Q: What does DFT-r2SCAN give for the Au_Ga defect in monoclinic IGZO in #10 (ordered rows of gallium and zinc, defect charge 0) (remark: such values missed their lab check)?
A: The initial-state O 1s core-level binding-energy shift relative to the perfect crystal, averaged over 2 atoms 2.0 Å from the defect center (3rd highest value among 3 site types at that distance) is 0.38 eV, the initial-state ΔE_B(O 1s) w.r.t. perfect crystal (one atom at r = 2.0 Å from defect center, 2nd highest value of 3 site types at this r) is 0.75 eV, the oxygen 1s initial-state core-level shift (CLS) in binding energy with respect to the pristine crystal, for the one atom with the highest value among 3 inequivalent types 2.0 Å from the center of the defect is 1.08 eV, the O 1s binding energy shift relative to defect-free bulk in the initial-state approximation (single atom 2.5 Å from the defect centre) is -0.72 eV, the O 1s binding energy shift relative to defect-free bulk in the initial-state approximation (single atom 3.5 Å from the defect centre) is 0.05 eV and the O 1s binding energy shift relative to defect-free bulk in the initial-state approximation (single atom 4.2 Å from the defect centre) is -0.30 eV.

Task: estimate the DFT-r2SCAN result for the Vac_O defect in α-alumina in #167 (defect charge of +2) (remark: such values missed their lab check).
Answer: initial-state chemical shift of the O 1s binding energy with respect to the defect-free host, averaged over 2 atoms located 2.4 Å from the center of the defect 1.21 eV, mean O 1s BE shift vs. defect-free bulk in the initial-state approximation (2 atoms 2.6 Å from the defect centre, lower-valued of 2 groups at this distance) 0.94 eV, average initial-state O 1s core-level shift (CLS, binding-energy scale) from pristine bulk for 2 atoms in the shell 2.6 Å from the defect center, higher in value of the shell's 2 environments 1.20 eV, initial-state chemical shift of the O 1s binding energy with respect to the defect-free host, averaged over 2 atoms located 2.7 Å from the center of the defect 1.08 eV, initial-state O 1s ΔBE referenced to the defect-free host (1 atom, distance to defect center 2.8 Å, algebraic minimum over 2 nonequivalent sites at that distance) 0.86 eV and average initial-state O 1s core-level shift (CLS, binding-energy scale) from pristine bulk for 2 atoms in the shell 2.8 Å from the defect center, higher in value of the shell's 2 environments 0.94 eV

Task: estimate the DFT-r2SCAN result for the (C_O + N_O) complex in alpha-quartz silica in #154 (defect charge of +1) (remark: such values missed their lab check).
Answer: initial-state chemical shift of the O 1s binding energy with respect to the defect-free host, averaged over 2 atoms located 3.6 Å from the center of the defect 1.12 eV, O 1s binding energy shift relative to defect-free bulk in the initial-state approximation (single atom 3.9 Å from the defect centre) 1.21 eV and O 1s binding energy shift relative to defect-free bulk in the initial-state approximation (single atom 4.3 Å from the defect centre) 1.25 eV

Task: estimate the DFT-r2SCAN result for the Te_O defect in monoclinic hafnium oxide (q = 0, 3-fold coordinated O site, host O–Hf bond lengths 2.04–2.14 Å) (remark: such values missed their lab check).
Answer: oxygen 1s initial-state core-level shift (CLS) in binding energy with respect to the pristine crystal, for the one atom with the highest value among 3 inequivalent types 3.0 Å from the center of the defect 0.03 eV, O 1s binding energy shift relative to defect-free bulk in the initial-state approximation (single atom 3.1 Å from the defect centre) 0.03 eV, O 1s binding energy shift relative to defect-free bulk in the initial-state approximation (single atom 3.2 Å from the defect centre) 0.20 eV, O 1s binding energy shift relative to defect-free bulk in the initial-state approximation (single atom 3.8 Å from the defect centre) 0.23 eV, O 1s binding energy shift relative to defect-free bulk in the initial-state approximation (single atom 4.2 Å from the defect centre) 0.26 eV and O 1s binding energy shift relative to defect-free bulk in the initial-state approximation (single atom 4.4 Å from the defect centre) 0.37 eV

Task: estimate the DFT-r2SCAN result for the Zn_Zr defect in monoclinic zirconia in #14 (defect charge of -2) (remark: such values missed their lab check).
Answer: initial-state chemical shift of the O 1s binding energy with respect to the defect-free host, averaged over 2 atoms located 2.0 Å from the center of the defect -0.65 eV, initial-state O 1s ΔBE referenced to the defect-free host (1 atom, distance to defect center 2.2 Å, algebraic minimum over 2 nonequivalent sites at that distance) -0.70 eV, initial-state chemical shift of the oxygen 1s binding energy, referenced to the perfect lattice, for the atom with the higher value of 2 distinct kinds lying 2.2 Å from the centre of the defect -0.61 eV, O 1s binding energy shift relative to defect-free bulk in the initial-state approximation (single atom 2.3 Å from the defect centre) -0.78 eV, O 1s binding energy shift relative to defect-free bulk in the initial-state approximation (single atom 2.4 Å from the defect centre) -0.58 eV and O 1s binding energy shift relative to defect-free bulk in the initial-state approximation (single atom 2.6 Å from the defect centre) -0.82 eV

Task: estimate the DFT-r2SCAN result for the Te_O defect in beta-gallium oxide in #12 (q = 0, 3-fold coordinated O site, host O–Ga bond lengths 1.84–1.94 Å) (remark: such values missed their lab check).
Answer: O 1s binding energy shift relative to defect-free bulk in the initial-state approximation (single atom 4.3 Å from the defect centre) 0.19 eV

Q: What does DFT-r2SCAN give for the Si_Y defect in cubic yttrium oxide (q = +1, 6-fold coordinated Y site, host Y–O bond lengths 2.25–2.33 Å) (remark: such values missed their lab check)?
A: The mean O 1s BE shift vs. defect-free bulk in the initial-state approximation (2 atoms 1.7 Å from the defect centre, lower-valued of 2 groups at this distance) is 0.83 eV, the average initial-state O 1s core-level shift (CLS, binding-energy scale) from pristine bulk for 2 atoms in the shell 1.7 Å from the defect center, higher in value of the shell's 2 environments is 1.02 eV and the initial-state chemical shift of the O 1s binding energy with respect to the defect-free host, averaged over 2 atoms located 3.0 Å from the center of the defect is -0.31 eV.

Q: What does DFT-r2SCAN give for interstitial O in HfZrO4 in Pc (polar orthorhombic phase, Hf and Zr in alternate (001) planes, charge 0, on the O site with 2 Zr at 2.04 to 2.16 Å and 1 Hf at 2.13 Å) (remark: such values missed their lab check)?
A: The O 1s binding energy shift relative to defect-free bulk in the initial-state approximation (single atom 2.8 Å from the defect centre) is 0.11 eV, the O 1s binding energy shift relative to defect-free bulk in the initial-state approximation (single atom 2.9 Å from the defect centre) is 0.11 eV, the O 1s binding energy shift relative to defect-free bulk in the initial-state approximation (single atom 3.3 Å from the defect centre) is 0.01 eV, the O 1s binding energy shift relative to defect-free bulk in the initial-state approximation (single atom 3.4 Å from the defect centre) is 0.00 eV, the O 1s binding energy shift relative to defect-free bulk in the initial-state approximation (single atom 4.0 Å from the defect centre) is 0.16 eV and the O 1s binding energy shift relative to defect-free bulk in the initial-state approximation (single atom 4.3 Å from the defect centre) is 0.18 eV.

Q: What does DFT-r2SCAN give for the (Si_In + Vac_O) complex in bixbyite indium oxide in #206 (q = +3, 6-fold coordinated In site, host In–O bond lengths 2.13–2.23 Å) (remark: such values missed their lab check)?
A: The O 1s binding energy shift relative to defect-free bulk in the initial-state approximation (single atom 1.4 Å from the defect centre) is 1.31 eV, the O 1s binding energy shift relative to defect-free bulk in the initial-state approximation (single atom 1.7 Å from the defect centre) is 1.45 eV, the O 1s binding energy shift relative to defect-free bulk in the initial-state approximation (single atom 1.9 Å from the defect centre) is 1.55 eV, the O 1s binding energy shift relative to defect-free bulk in the initial-state approximation (single atom 2.8 Å from the defect centre) is 1.26 eV, the initial-state O 1s ΔBE referenced to the defect-free host (1 atom, distance to defect center 3.1 Å, algebraic minimum over 2 nonequivalent sites at that distance) is 0.48 eV and the initial-state chemical shift of the oxygen 1s binding energy, referenced to the perfect lattice, for the atom with the higher value of 2 distinct kinds lying 3.1 Å from the centre of the defect is 1.48 eV.

Q: What does DFT-r2SCAN give for the (H_i + H_i) complex in zircon-type hafnium silicate (defect charge of 0) (remark: such values missed their lab check)?
A: The initial-state chemical shift of the O 1s binding energy with respect to the defect-free host, averaged over 2 atoms located 2.1 Å from the center of the defect is -0.34 eV, the initial-state chemical shift of the O 1s binding energy with respect to the defect-free host, averaged over 2 atoms located 2.2 Å from the center of the defect is -0.01 eV, the initial-state chemical shift of the O 1s binding energy with respect to the defect-free host, averaged over 2 atoms located 2.4 Å from the center of the defect is 0.18 eV, the Si 2p binding energy shift relative to defect-free bulk in the initial-state approximation (single atom 2.5 Å from the defect centre) is 0.05 eV, the initial-state chemical shift of the Si 2p binding energy with respect to the defect-free host, averaged over 2 atoms located 2.8 Å from the center of the defect is -0.09 eV and the O 1s binding energy shift relative to defect-free bulk in the initial-state approximation (single atom 3.0 Å from the defect centre) is 0.01 eV.